orthorhombic BeCdO2 (Pmn21) was studied in HSE06, where its calculated band gap equals 2.69 eV. Within TPSS, tetragonal TiNbGa2As2 (P4mm) is found to have a calculated band gap of 0.00 eV. ZrPtPdAu (Pmmm) was studied in r2SCAN, where its calculated band gap equals 0.00 eV. Within HSE06, rhombohedral Ga3BP4 (R3m) is found to have a calculated band gap of 1.54 eV. NbRuPdCu (Pmmm) was studied in HSEsol, where its calculated band gap equals 0.00 eV. Within HSE06, HfTiSi (I4/mmm) is found to have a calculated band gap of 0.00 eV. Within r²SCAN-L, hexagonal Sc3Zr (P-6m2) is found to have a calculated band gap of 0.00 eV. tetragonal KNaSe (P4/nmm) was studied in PBEsol+D3(BJ), where its calculated band gap equals 2.00 eV. rhombohedral Ti3Mg2 (R-3m) ((0001) plane strained biaxially by -1.6%) was studied in PBEsol, where its calculated band gap equals 0.00 eV. Within MS0, orthorhombic Mg2Zn2STe3 (Pmm2) is found to have a calculated band gap of 1.64 eV. tetragonal MgCdTe2 (P-4m2) (P = 1.5 GPa) was studied in M05, where its calculated band gap equals 3.54 eV. orthorhombic Cu2As (Immm) was studied in HSE06, where its calculated band gap equals 0.00 eV. Within r²SCAN0, MoSi2-type OsAl2 is found to have a calculated band gap of 1.70 eV. Within AM05, hexagonal Pd5In (P-62m) is found to have a calculated band gap of 0.00 eV. monoclinic gold monosulfide (AuS) (C2/m) ((100) plane strained biaxially by -1.5%) was studied in B3PW91, where its calculated band gap equals 1.91 eV. tetragonal LaAuZn2Sn (I4mm) (lattice fixed to that of SrAuZn2Sn) was studied in MGGAC, where its calculated band gap equals 0.00 eV.